DFT results

| Formula | Space group | Functional | Remark | Result | experimental value |
|---|---|---|---|---|---|
| zinc-blende MgSe | F-43m | HSE06 | - | calculated minimum vertical gap between the valence and conduction bands 3.67 eV; calculated SOC-corrected band gap 3.53 eV | band gap 4.05 eV (zinc blende, 300 K) |
| triclinic K2SrTaNb5Cl18 | P1, no. 1 | HSE06 | - | calculated minimum vertical gap between the valence and conduction bands 1.68 eV; calculated SOC-corrected band gap 1.65 eV; density 3.54 g/cc; energy relative to the most stable decomposition products -1 meV per atom | - |
| tetragonal Sr4Al6MoO16 (strontium aluminum molybdenum oxide) | I-4m2, no. 119 | HSE06 | - | calculated minimum vertical gap between the valence and conduction bands 5.09 eV; calculated SOC-corrected band gap 5.09 eV | - |
| triclinic Sm3AuO6 (samarium gold oxide) | P-1, no. 2 | HSE06 | 4f levels left out | calculated minimum vertical gap between the valence and conduction bands 3.49 eV | - |
| cubic LiBC4N4 (lithium tetracyanoborate) | P-43m, no. 215 | PBEsol | - | calculated minimum vertical gap between the valence and conduction bands 6.46 eV | - |
| IrS2 | Pnma | HSE06 | - | calculated minimum vertical gap between the valence and conduction bands 1.18 eV; calculated SOC-corrected band gap 1.10 eV | optical gap 0.9 eV (298 K) |
| trigonal BaMg5As4 (barium magnesium arsenide) | P-3m1, no. 164 | HSE06 | - | calculated minimum vertical gap between the valence and conduction bands 1.76 eV; calculated SOC-corrected band gap 1.32 eV | - |
| rutile iron dioxide | - | r2SCAN | - | calculated minimum vertical gap between the valence and conduction bands 1.21 eV | - |
| cubic Zr-Pd-Sn compound ZrPdSn | F-43m, no. 216 | r²SCAN+rVV10 | - | calculated minimum vertical gap between the valence and conduction bands 1.26 eV | - |
| cubic Cs2NaLaH6 (cesium sodium lanthanum hydride) | Fm-3m, no. 225 | HSE06 | - | calculated minimum vertical gap between the valence and conduction bands 3.42 eV; calculated SOC-corrected band gap 3.20 eV; density 3.30 g/cc; energy relative to the most stable decomposition products 130 meV per atom | - |
| tetragonal BaAg2O2 (barium silver oxide) | I41/amd, no. 141 | HSE06 | - | calculated minimum vertical gap between the valence and conduction bands 3.07 eV | - |
| trigonal SrFe2O6 (strontium iron oxide) | P-31m, no. 162 | HSE06 | - | calculated minimum vertical gap between the valence and conduction bands 2.84 eV | - |
| hexagonal Tl3(CO3)F | P63/m, no. 176 | HSE06 | - | calculated minimum vertical gap between the valence and conduction bands 4.00 eV; calculated SOC-corrected band gap 3.43 eV | - |
| BaSrMgWO6 | F-43m | HSE06 | - | calculated minimum vertical gap between the valence and conduction bands 4.48 eV; calculated SOC-corrected band gap 4.39 eV; density 6.84 g/cc; energy relative to the most stable decomposition products 10 meV per atom | - |
| orthorhombic Fr3As2Cl9 | Pnma, no. 62 | HSE06 | - | calculated minimum vertical gap between the valence and conduction bands 3.40 eV | - |
| orthorhombic Ca5Al2Si2N8 | Pbcn, no. 60 | HSE06 | - | calculated minimum vertical gap between the valence and conduction bands 4.01 eV | - |